Computed values

crystal  case  functional  remark  result
hydrogen-passivated Si0.5Ge0.5(100)-2×1 surface with a single H bonded to every dimer atom  etch step (*Ge)(*GeH)(*Si)Si(OH) + H2O(g) + H2O(g) → (*Ge)(*Si)Si(OH)2 + *GeH2 + H2O(g) (H2O breaking the Si-Ge dimer bond, with a second H2O as the proton's relay), initial d(Si–O) = 1.66 Å, d(Si–Si) = 2.36 Å, d(Si–Ge) = 2.40 and 2.46 Å at the reacting Si, 2.46 Å bond cleaved, 1.22 nm² supercell  r²SCAN+rVV10  one random arrangement of the alloy  zero-point energy correction to the co-adsorption energy of the two reactant molecules 0.20 eV; ΔZPE of reaction (isolated reactants to isolated products) 0.00 eV
OH-terminated SiO2(101) (α-cristobalite, single silanols, 4.9 OH nm⁻²)  etch step (*NH)(*O)2SiF + HF(g) + NH3(g) → (*NH)(*O)SiF2 + *OH + NH3(g) (HF breaking the Si-O back bond, with NH3 as the proton's relay; NH in place of one of the site's O neighbours), cell area 1.63 nm²  r²SCAN+rVV10  a proton is already shared or passed in the adsorbed state  zero-point energy correction to the co-adsorption energy of the two reactant molecules 0.20 eV
zinc-blende ZnS(110), with one H2S for each top Zn, a third of them split into SH and H  etch step *Zn + *SH + HF(g) + HF(g) → *Zn-F + HF(g) + H2S(g) (HF turning SH into H2S, with a second HF as the proton's relay), 1.22 nm² cell  r²SCAN+rVV10  the reference surface relaxed to a lower form  zero-point correction to the co-adsorption energy of both molecules before reaction 0.14 eV